formula, symmetry, case, functional, remark, "near-Fermi-level density of states (DOS, window half-width ≈ 0.4 eV) [states/eV per atom]"
SnTi2, P63/mmc, -, rMS-RPBEl, "doubtful: the average over energy may be far from the value at the Fermi level itself, and can even change the other way", 0.838
B6C, R-3m, "substitutional germanium on the boron site (next to 1 C), 1/48 substitution", SCAN+rVV10, -, 0.055